Computed values

Formula	Case	Theory	Remark	Result
Mg+Zr co-substituted rocksalt AlN (cation-site fractions: 4.17% Mg, 4.17% Zr)	σ = 0, single SQS configuration, Al44Mg2Zr2N48	r2SCAN	not checked against measurements	lattice constant a 4.085 Å
La,H-codoped polar orthorhombic ZrO2 (Pca2₁) with La on 6.25% of cation sites and H on 3.12% of anion sites	σ = 0, single SQS configuration, Zr30La2O62H2	r²SCAN+rVV10	not checked against measurements	lattice constant a 5.295 Å; lattice constant b 5.090 Å; lattice constant c 5.121 Å
rock salt Al0.67Sc0.33N with O on 6.25% of the anion sites and compensating vacancies on 2.08% of the cation sites	stress-free, one quasi-random Al31Sc16N45O3 cell	r2SCAN	not checked against measurements	lattice constant a 4.217 Å
hafnium- and carbon-doped cubic rocksalt Al0.75Sc0.25N (8.33% of cation sites and 8.33% of anion sites, respectively)	σ = 0, single SQS configuration, Al32Sc12Hf4C4N44	PBEsol	not checked against measurements	lattice constant a 4.239 Å
SrTiO3 (perovskite, 4 f.u. cell, 1 Ba in place of Sr)	(001) film clamped to the lattice of LaNiO3, space group Cmm2, pseudocubic axes a ≤ b	r²SCAN+rVV10	not checked against measurements; for one orientation of the dopants	lattice constant a 3.806 Å; lattice constant b 3.806 Å; lattice constant c 4.083 Å; volume per formula unit 59.14 Å³; mean bond angle at the anions that join octahedra 170.6 degrees
ZnO (wurtzite), Ca content 25% of cation sites	(0001) layer biaxially strained by -1%, one Zn36Ca12O48 quasirandom cell, no configurational averaging	PBEsol	not checked against measurements	lattice constant a 3.331 Å; lattice constant c 5.313 Å
rutile TiO2/SnO2 (001) superlattice	3 and 1 cation planes in turn, stress-free, space group Imma, the ideal rutile cell's axes a ≤ b	PBEsol	not checked against measurements	lattice constant a 4.652 Å; lattice constant b 4.652 Å; lattice constant c 3.012 Å; volume per formula unit 32.59 Å³; largest deviation of a cell angle from 90° 0.7 degrees
zinc- and silicon-codoped wurtzite AlN, with 16.7% and 16.7% of cation sites occupied, respectively	(0001) layer biaxially strained by +2%, one Al32Zn8Si8N48 quasirandom cell, no configurational averaging	r²SCAN+rVV10	not checked against measurements	lattice constant a 3.160 Å; lattice constant c 4.941 Å